Computed values

With r2SCAN, we obtain for vanadium-site Li (Li_V) in MAX-phase CGaV2 (on 1 of 16 sublattice sites) a lattice constant a of 2.913 Å, a lattice constant c of 12.84 Å, a mean distance from the doped site to its 3 nearest neighbours of 2.066 Å and a change in volume per atom of 0.256 %.
With SCAN+rVV10, we obtain for SrAg2Al2 (space group I4/mmm) (remark: doubtful: it includes the strain energy of another functional's geometry) an energy of formation of -0.33 eV/atom.
With HSEsol, we obtain for the ordered Ge0.5Si0.5O2(010) surface (space group Cmmm, #65) (6.1 Å thick) an electron affinity of 4.70 eV.
Calculations on AgAuH6Rb2 (space group I4/mmm, #139) with r2SCAN yield a volume of 16.2 Å³/atom.